Calculated properties

Calculations on ordered Cs0.2Na0.8Cl (Immm) with TASK (remark: doubtful) yield a hole mass (harmonic mean over directions) of 1.178 m_e.

Calculations on CaMgMo2N6 (P1) (-1% biaxial strain in the (010) plane) with HSE06@PBE yield a computed smallest direct gap of 1.093 eV.

Calculations on YPd2Bi (P4/mmm) (P4/mmm order with 67% unlike pairs) with SevenNet-0 (machine-learned potential) yield an energy relative to the Fm-3m order of 56.77 meV/atom.

With MACE-MPA-0 (machine-learned potential), we obtain for Pb6SSeTe4 (Cm) (-3% biaxial strain in the (100) plane) an energy relative to the unstrained cell of 19.44 meV/atom and a mean in-plane stress, positive in tension of -3.463 GPa.

Calculations on gallium monosulfide (GaS) (R-3m) (+2.4% uniaxial strain along [11-20], other dimensions held) with TASK (remark: doubtful) yield a mean electron effective mass of 0.46 m_e.

With EAM (force field), we obtain for Fe5PtPdNi3 (Amm2) a lowest optical phonon at the zone centre (negative if imaginary) of 88.55 cm⁻¹.

Calculations on B4NP2As (P3m1) (at 5 GPa) with r2SCAN meta-GGA yield a volume of 10.5 Å³/atom.

Calculations on RaP2O6 (P-31m) with PET-MAD-S 1.6 (machine-learned potential) yield a lowest optical phonon at the zone centre (negative if imaginary) of 77.05 cm⁻¹.

Calculations on SrGeS2O8 (R-3m) with DFT (PBEsol) yield a formation energy of -1.79 eV/atom.

With r2SCAN meta-GGA, we obtain for NaLiZnS2 (Cm) (on the lattice of NaLiMnS2) a shear modulus (Hill average) of 24.62 GPa, a Young's modulus (Hill average) of 60.45 GPa, a Poisson's ratio (Hill average) of 0.228, a longitudinal speed of sound in a polycrystal of 4.994 km/s, a transverse speed of sound in a polycrystal of 2.966 km/s and an elastic Debye temperature of 367.0 K.

Calculations on Zr3TaSe8 (R-3m) with rVV10 yield a bulk modulus of 36 GPa.

With DFT (PBEsol), we obtain for Hf2TiCrN4 (Pmm2) (-0.8% biaxial strain in the (100) plane) a lattice constant a of 3.101 Å, a lattice constant b of 4.359 Å, a lattice constant c of 6.029 Å, a density of 10.45 g/cm³, a mean distance to the nearest neighbour of 2.121 Å and a shortest distance from N to its first shell of neighbours of 2.062 Å.

With DFT (PBEsol), we obtain for Mn4Pt2CuAg (C222) a net magnetic moment of 0.03 μB/atom.

With r2SCAN+D3(BJ), we obtain for Sc2Si4O11 (P-1) (at 6 GPa) a volume of 12.9 Å³/atom.

Calculations on MnBAsO (Pmc2_1) with PBEsol+U yield a net magnetic moment of 0.00 μB/atom.

Calculations on YGaI2Cl2 (P-1) with r2SCAN+rVV10 (remark: doubtful) yield a mean electron effective mass of 1.37 m_e.